{"compound": "LaPO4 (lanthanum orthophosphate)", "space_group": "Cmcm", "system": "at 300 K", "method": "DFT (r2SCAN)", "frequency at 50% cumulative lattice thermal conductivity [cm^-1]": 67, "frequency at 90% cumulative lattice thermal conductivity [cm^-1]": 163}
{"compound": "FeIn2O4", "space_group": "I41/amd", "system": "at 600 K", "method": "r2SCAN+U", "frequency at 50% cumulative lattice thermal conductivity [cm^-1]": 51, "frequency at 90% cumulative lattice thermal conductivity [cm^-1]": 154}
{"compound": "NiMnO2F2", "space_group": "P2/c", "system": "at 300 K", "method": "r2SCAN+U", "frequency at 50% cumulative lattice thermal conductivity [cm^-1]": 98, "frequency at 90% cumulative lattice thermal conductivity [cm^-1]": 240}
{"compound": "CdBeTe2", "space_group": "Pna21", "system": "at 600 K", "method": "r2SCAN+rVV10", "frequency at 50% cumulative lattice thermal conductivity [cm^-1]": 27, "frequency at 90% cumulative lattice thermal conductivity [cm^-1]": 89}
{"compound": "PtP2O7 (platinum pyrophosphate)", "space_group": "P21/c", "system": "at 600 K", "method": "DFT (r2SCAN)", "frequency at 50% cumulative lattice thermal conductivity [cm^-1]": 51, "frequency at 90% cumulative lattice thermal conductivity [cm^-1]": 136}
{"compound": "CdInAsS", "space_group": "R3m", "system": "at 600 K", "method": "r2SCAN+rVV10", "frequency at 50% cumulative lattice thermal conductivity [cm^-1]": 35, "frequency at 90% cumulative lattice thermal conductivity [cm^-1]": 77}
{"compound": "TiB", "space_group": "Pnma", "system": "at 300 K", "method": "DFT (r2SCAN)", "frequency at 50% cumulative lattice thermal conductivity [cm^-1]": 147, "frequency at 90% cumulative lattice thermal conductivity [cm^-1]": 220}
{"compound": "Sr4PdO6", "space_group": "R-3c", "system": "at 300 K", "method": "DFT (r2SCAN)", "frequency at 50% cumulative lattice thermal conductivity [cm^-1]": 66, "frequency at 90% cumulative lattice thermal conductivity [cm^-1]": 190}
{"compound": "GaS (gallium(II) sulfide)", "space_group": "P-6m2", "system": "at 600 K", "method": "r2SCAN+rVV10", "frequency at 50% cumulative lattice thermal conductivity [cm^-1]": 70, "frequency at 90% cumulative lattice thermal conductivity [cm^-1]": 131}
{"compound": "CaSO3 (calcium sulfite)", "space_group": "P21/c", "system": "at 600 K", "method": "DFT (r2SCAN)", "frequency at 50% cumulative lattice thermal conductivity [cm^-1]": 71, "frequency at 90% cumulative lattice thermal conductivity [cm^-1]": 204}
{"compound": "Sr2BN2Br", "space_group": "R-3m", "system": "at 600 K", "method": "DFT (r2SCAN)", "frequency at 50% cumulative lattice thermal conductivity [cm^-1]": 66, "frequency at 90% cumulative lattice thermal conductivity [cm^-1]": 139}
{"compound": "SrHfTe3", "space_group": "C2/m", "system": "at 600 K", "method": "r2SCAN+rVV10", "frequency at 50% cumulative lattice thermal conductivity [cm^-1]": 27, "frequency at 90% cumulative lattice thermal conductivity [cm^-1]": 84}
{"compound": "Sr2ZnGe2O7", "space_group": "P-421m", "system": "at 300 K", "method": "DFT (r2SCAN)", "frequency at 50% cumulative lattice thermal conductivity [cm^-1]": 48, "frequency at 90% cumulative lattice thermal conductivity [cm^-1]": 365}
{"compound": "YScV2O8", "space_group": "I-4m2", "system": "at 300 K", "method": "DFT (r2SCAN)", "frequency at 50% cumulative lattice thermal conductivity [cm^-1]": 87, "frequency at 90% cumulative lattice thermal conductivity [cm^-1]": 321}
{"compound": "PrBi2O4Br", "space_group": "P4/mmm", "system": "at 300 K", "method": "DFT (r2SCAN)", "frequency at 50% cumulative lattice thermal conductivity [cm^-1]": 54, "frequency at 90% cumulative lattice thermal conductivity [cm^-1]": 253}
{"compound": "PbO2 (lead(IV) oxide)", "space_group": "C2/m", "system": "at 300 K", "method": "DFT (r2SCAN)", "frequency at 50% cumulative lattice thermal conductivity [cm^-1]": 49, "frequency at 90% cumulative lattice thermal conductivity [cm^-1]": 160}